Simulation summary

formula & space group & method & ΔE$_f$ [eV/atom] \\
\hline
Al$_6$NbTi$_5$ & Immm, #71 & PET-OMat-S (machine-learned potential) & -0.41 \\